DFT results

1. monoclinic HfO$_{2}$, W$_{\mathrm{Hf}}$-H$_{\mathrm{i}}$, M$_{tot}$ = 2 μ_B at q = +1, M$_{tot}$ = 1 μ_B at q = 0, metastable state at q = +1: DFT-r2SCAN (remark: the spin is unsure; a lower electronic state was found; such values missed their lab check) Franck–Condon relaxation energy in charge state +1 after a vertical transition from charge state 0 2.49 eV
2. 4H-SiC (P63mc), Cl on C's site next to interstitial F, on the quasi-cubic site of C, net spin 0 μB at charge +2 and 1 μB at charge +1: HISS (remark: such values missed their lab check) Franck–Condon relaxation energy in charge state +2 after a vertical transition from charge state +1 0.79 eV, dimensionless Huang–Rhys coupling constant S for the defect relaxing in charge state +2 from its charge +1 geometry 15, effective vibrational quantum ħΩ at charge +2 along the generalized coordinate Q between charge states +2 and +1 50 meV, Franck–Condon relaxation energy in charge state +1 after a vertical transition from charge state +2 0.45 eV, dimensionless Huang–Rhys coupling constant S for the defect relaxing in charge state +1 from its charge +2 geometry 9.1, effective vibrational quantum ħΩ at charge +1 along the generalized coordinate Q between charge states +2 and +1 43 meV
3. monoclinic ZrO$_{2}$ (P2$_{1}$/c), Ni$_{\mathrm{Zr}}$, total magnetic moment 1 μB for q = -1 and 2 μB for q = -2: DFT-HSE06 (remark: such values missed their lab check) Franck–Condon relaxation energy in charge state -1 after a vertical transition from charge state -2 1.05 eV, dimensionless Huang–Rhys coupling constant S for the defect relaxing in charge state -1 from its charge -2 geometry 21, effective vibrational quantum ħΩ at charge -1 along the generalized coordinate Q between charge states -1 and -2 43 meV, Franck–Condon relaxation energy in charge state -2 after a vertical transition from charge state -1 1.27 eV, dimensionless Huang–Rhys coupling constant S for the defect relaxing in charge state -2 from its charge -1 geometry 28, effective vibrational quantum ħΩ at charge -2 along the generalized coordinate Q between charge states -1 and -2 40 meV